HSE12s predicts that the (110) facet of Au2MgSc (space group Fm-3m) (14.0 Å film) has a density of states within about 0.2 eV of the Fermi level of 0.470 states/eV per atom.